Formula	Symmetry	Theory	Calculated density [g cm⁻³]	Decomposition energy (negative if stable) [meV/atom]	Atomization energy per atom [eV per atom]	Total DOS at the Fermi energy [per eV per atom]
LaRu2BeGa2	P4/mmm	r2SCAN	7.88	43	4.84	0.40